- Ir7Al (No. 225): r²SCAN calculated E_g 0.0 eV
- CuF3 (P6322): HSE06 calculated E_g 3.6 eV
- La4TiO4Se4 (No. 12): HSE06 calculated E_g 1.5 eV
- Ra4AsBr4 (No. 12): r2SCAN+rVV10 calculated E_g 0.0 eV